Simulation summary

Crystal; Space group; System; Functional; Defect formation energy [eV]
orthorhombic Sr5Sn2As6 (strontium tin arsenide); Pbam; neutral v_{As}, 4h site at (0.08, 0.4, 0.5), As-rich conditions; r2SCAN+rVV10; 1.23